formula	system	theory	Bader charge of Mg (ground state) [e]	change in the Bader charge of Mg (from the perfect crystal) [e]
periclase (magnesium oxide)	N_O defect, charge -1, atom: Mg with 1 N at 2.05 Å and 5 O at 2.14 to 2.15 Å, 2.1 Å from the defect	r²SCAN	1.66	-0.01